Calculated properties

formula & case & method & remark & result \\
\hline
SiH$_3$SiHSiH$_3$_ad on the NiSi(111) facet terminated by both Ni and Si in the presence of 7.8 preadsorbed nickel atoms per nm² & periodic surface cell of 1.16 square nanometres & rev-vdW-DF2 & an adsorbed state may be short-lived & minimum bond length from adsorbed-species silicon to surface nickel 2.31 Å; minimum bond length from adsorbed-species hydrogen to surface nickel 1.54 Å; maximum Si-H bond length within the adsorbate 1.82 Å; r$_{max}$(Si–Si), adsorbate-internal bonds 2.43 Å \\
baddeleyite (zirconia) & Ta-Ca pair (Ta$_{\mathrm{Zr}}$–Ca$_{\mathrm{Zr}}$), charge -2, spin 1/2, about C1 symmetry, nucleus: Zr with 7 O at 2.07 to 2.27 Å, 3.46 Å from the atom with the most spin & HSE & hardly checked against measurements for such a metal; the isotropic part is numerically unsure by about 3 MHz; the isotropic part lacks core polarization & ⁹¹Zr hyperfine interaction tensor eigenvalue closest to zero -4.54 MHz; intermediate-magnitude principal value of the ⁹¹Zr hyperfine tensor -4.81 MHz; largest-magnitude principal value of the ⁹¹Zr hyperfine tensor -6.26 MHz \\